Computed values

wurtzite ZnO in P63mc, Mn on Zn's site, charge 0, spin 5/2, about C3v symmetry, nucleus: Zn with 4 O at 1.97 to 1.98 Å, 3.22 Å from the atom with the most spin, mean of 3 alike / PBEsol on HSE06 geometries / quadrupole coupling constant of ⁶⁷Zn 2.43 MHz / net spin within the atom's Voronoi cell 0.006 electrons